Compound, Case, Theory, Remark, "E_seg,min (from a substitutional site in bulk RhAl, negative if bound) [eV]"
Cl-for-Al substitution at the Σ5 (310)[001] symmetric tilt grain boundary in RhAl of CsCl type, A = 0.84 nm² per solute, r2SCAN, not checked against measurements; the solute relaxes over 1 Å off that site, -2.34